r²SCAN on HSE06 geometries gives an aluminum–oxygen divacancy (V(Al)–V(O)) in theta-aluminum(III) oxide (charge +2, spin 3/2, on the Al site with 4 O at a mean 1.77 Å and the O site with 3 Al at a mean 1.83 Å, about Cs symmetry, nucleus: Al with 6 O at 1.85 to 2.02 Å, 1.91 Å from the atom with the most spin, mean of 2 alike) (remark: the ground state is unsure) a ²⁷Al quadrupolar coupling constant of 3.23 MHz and an atomic spin population (Voronoi partitioning) of -0.007 electrons.
DD-PBE0 on HSE06 geometries predicts that a N antisite on the Al site in 2H-aluminium nitride (charge -2, spin 1, about Cs symmetry, nucleus: Al with 4 N at 1.88 to 1.90 Å, 5.41 Å from the atom with the most spin, mean of 2 alike) (remark: the sign means little, as η is near 1) has a ²⁷Al quadrupolar coupling constant of -2.55 MHz.